compound, case, functional, remark, transition-state energy relative to the separately adsorbed reactants [eV]
CH3C(C)CH2* + O* -> CH3C(C)CH* + OH* on Ru (0001), -, optB88-vdW//rev-vdW-DF2, the same calculation in rev-vdW-DF2 missed its lab check, 1.53
MoO2I2* + Al* → MoO2I* + AlI* on Mo(321) predosed to 5.4 Al per nm², surface cell area 1.11 nm², r2SCAN+rVV10//rev-vdW-DF2, the same calculation in rev-vdW-DF2 missed its lab check on clean surfaces' barriers; it may split as it lands, 0.15